Calculated properties

Formula, Theory, Hirshfeld (stockholder) charge of molybdenum in the product [e]
addition reaction MoO₂I₂ + N₂H₄ → MoO(NH₂NH)(OH)I₂ in the gas phase, ωB97X-D3(BJ), 0.73